## Sc3IrAl3Ge2 (P-62m)
r2SCAN results
phonon-limited resistivity at 300 K along the best direction in r2SCAN: 38.37 μΩ cm

## AuAsO4 (C2/c)
DD-r²SCANH with spin-orbit coupling results
theoretical band gap: 4.7 eV

## IrBi3 (Im-3)
r2SCAN results
volume: 29 Å³ per atom

## HfVO4 (Cmmm)
HSE06 results
theoretical least direct gap: 2.87 eV

## Ca3MgTe4 (Cmmm)
r2SCAN results
formation energy: -1.7 eV per atom

## Sb4(P2Se6)3 (P21/c)
a photodiode's simulation (drift-diffusion, with HSE06's gap and AMSET on r²SCAN's bands) results
remark: for evenly absorbed light, since the calculation absorbs none
photodiode bandwidth: 1.03 GHz
saturation current density: 781.8 A/cm²

## Ca2IrPdI (P-6m2)
r2SCAN results
density: 6.24 g/cm³
cohesive energy: 4.20 eV/atom
states at Fermi level: 0.288 per eV per atom

## Co2Ge3O8 (Pmn21), (101) surface
r2SCAN results
remark: may be polar
surface energy: 1.2 J/m²

## GaHf3N2 (P63/mmc), (10-10) surface
r2SCAN results
surface energy: 1.7 J/m²

## ZrSn2O6 (P42/mnm)
Boltzmann equation in r²SCAN results
share of the lattice thermal conductivity that is tunnelling between modes at 300 K by the Boltzmann equation in r2SCAN: 2.15 %
ratio of the best direction's lattice thermal conductivity to the worst's at 300 K by the Boltzmann equation in r2SCAN: 1.31
lattice thermal conductivity in r2SCAN at 300 K in the worst direction: 22.7 W/(m K)
mean width of the phonons, as a share of their frequency, at 300 K by the Boltzmann equation in r2SCAN: 1.14 %
mean lattice thermal conductivity at 300 K by the Boltzmann equation in r2SCAN: 25.07 W/(m K)

## NaCrF4 (P21/c)
Boltzmann equation in the hybrid HSE06 results
share of the lattice thermal conductivity that is tunnelling between modes at 300 K by the Boltzmann equation in HSE06: 32.38 %
mean width of the phonons, as a share of their frequency, at 300 K by the Boltzmann equation in HSE06: 5.03 %

## CsAg3Te3 (C2/m)
r2SCAN results
electronic permittivity by r2SCAN: 9.51